Simulation summary

HSE06 predicts that Ba2PbTe3 in P-3m1 (+2% biaxial strain in the (0001) plane, other dimensions held) has a calculated minimum direct energy gap of 2.207 eV, a mh* (harmonic average over directions) of 0.651 m₀, an energy difference ΔE with respect to the unstrained lattice of 6.826 meV atom⁻¹ and a half-trace of the in-plane stress tensor (compression negative) of 1.361 GPa.
revM11 predicts that Be₂Zn₂STe₃ in R3m, No. 160 (+2.25% shear strain between [11-20] and [0001]) has a calculated minimum direct energy gap of 6.829 eV.
r2SCANh predicts that Mg₂CdZnSe₄ in Cm, No. 8 has a calculated minimum direct energy gap of 2.587 eV.
HSE06 gives wolframite-type InNbO₄ (+2% biaxial strain in the (001) plane, other dimensions held) a calculated minimum direct energy gap of 4.859 eV and a half-trace of the in-plane stress tensor (compression negative) of 7.490 GPa.